DFT results

post-perovskite MgSiO$_{3}$, Ag$_{Mg}$, 1/12 substitution
functional: r²SCAN
net spin magnetisation per cell: 1 μ_B
largest atomic spin magnetic moment: 0.441 μ_B

Y2PtCu4Ga3 (P-4m2), La substituting for Y, 1 in 8
functional: HSE
DOS near E$_{F}$ (about ±0.4 eV): 0.420 states/eV per atom

Cu$_{2}$STe (I-42d, #122), S$_{Te}^{0}$, 32-atom host supercell
functional: GGA-PBEsol
DOS near E$_{F}$ (about ±0.4 eV): 0.706 states/eV per atom

ZrTiSe$_{4}$ (P2/m, #10), Mo$_{Zr}$, 1/4 substitution
functional: rVV10
DOS near E$_{F}$ (about ±0.4 eV): 0.346 states/eV per atom
spin polarization near E$_{F}$: 23.94 %
net spin magnetisation per cell: 2.296 μ_B
largest atomic spin magnetic moment: 1.411 μ_B